Calculations on Fe1 Mn2 S4 in Imma, #74 with r2SCAN yield a resistivity × MFP, worst axis of 79.3 ×10⁻¹⁶ Ω m² and a spin polarization of the current of 100 %.
With r2SCAN, we obtain for Al1 Mg1 Pd1 in Pbcm, #57 a resistivity × MFP, worst axis of 29.4 ×10⁻¹⁶ Ω m².
Calculations on V5Pt in C2/m with r2SCAN yield a resistivity × MFP, worst axis of 12.9 ×10⁻¹⁶ Ω m².
Calculations on Ga1 P3 Pt7 Sr2 in I-4m2, #119 with r2SCAN yield a resistivity × MFP, worst axis of 367 ×10⁻¹⁶ Ω m².
With r2SCAN+rVV10, we obtain for Ba2SbTe5 in I4mm a resistivity × MFP, worst axis of 275 ×10⁻¹⁶ Ω m².
Calculations on Ga4 Ta1 Zn2 in I4/mmm, #139 with r2SCAN yield a resistivity × MFP, worst axis of 11.2 ×10⁻¹⁶ Ω m².
With r2SCAN, we obtain for Cu1 Mn2 Pd6 in P4_2/mnm, #136 a resistivity × MFP, worst axis of 26.2 ×10⁻¹⁶ Ω m².
With r2SCAN, we obtain for Co1 Fe1 Nb1 in Imma, #74 a resistivity × MFP, worst axis of 12.5 ×10⁻¹⁶ Ω m² and a spin polarization of the current of 7 %.
With r2SCAN+rVV10, we obtain for Am1 Na3 Sb2 in P-3m1, #164 a resistivity × MFP, worst axis of 216 ×10⁻¹⁶ Ω m².
With r2SCAN, we obtain for Al2 Mg1 Pd2 in P4/mbm, #127 a resistivity × MFP, worst axis of 16.3 ×10⁻¹⁶ Ω m².
Calculations on Au1 S2 Tl1 in P4/mbm, #127 with r2SCAN+rVV10 yield a resistivity × MFP, worst axis of 612 ×10⁻¹⁶ Ω m².
With r2SCAN, we obtain for V4CSe5 in C2/m a resistivity × MFP, worst axis of 216 ×10⁻¹⁶ Ω m².
Calculations on In4 Mg1 Sr2 Zn3 in P-4m2, #115 with r2SCAN yield a resistivity × MFP, worst axis of 20.4 ×10⁻¹⁶ Ω m².
With r2SCAN, we obtain for La2Ag4Zn3 in Fmmm a resistivity × MFP, worst axis of 18.9 ×10⁻¹⁶ Ω m².
With r2SCAN, we obtain for In1 Pd5 Sc2 in Pbam, #55 a resistivity × MFP, worst axis of 27.3 ×10⁻¹⁶ Ω m².
Calculations on Au4 In1 La1 Mg2 in R-3m, #166 with r2SCAN yield a resistivity × MFP, worst axis of 24.4 ×10⁻¹⁶ Ω m².
With r2SCAN, we obtain for Bi1 Sc6 Se5 in C2/m, #12 a resistivity × MFP, worst axis of 25.4 ×10⁻¹⁶ Ω m².
Calculations on Ag3 Ca2 Ga4 Zn1 in P-4m2, #115 with r2SCAN yield a resistivity × MFP, worst axis of 15.7 ×10⁻¹⁶ Ω m².
With r2SCAN, we obtain for Ca3Pd2Ag4 in C2/m a resistivity × MFP, worst axis of 20.5 ×10⁻¹⁶ Ω m².
Calculations on Mg1 P2 Zr1 in R-3m, #166 with r2SCAN yield a resistivity × MFP, worst axis of 51.1 ×10⁻¹⁶ Ω m².
Calculations on Pt7 Zn12 in Pbam, #55 with r2SCAN yield a resistivity × MFP, worst axis of 14.6 ×10⁻¹⁶ Ω m².
With r2SCAN, we obtain for Ge1 La1 Pt2 Si1 in P4/nmm, #129 a resistivity × MFP, worst axis of 71.6 ×10⁻¹⁶ Ω m².
With r2SCAN, we obtain for C1 Ge2 V4 in Pbam, #55 a resistivity × MFP, worst axis of 27.5 ×10⁻¹⁶ Ω m².
With r2SCAN, we obtain for Ca2 Ge4 Ni3 Ru1 in P-4m2, #115 a resistivity × MFP, worst axis of 27.9 ×10⁻¹⁶ Ω m².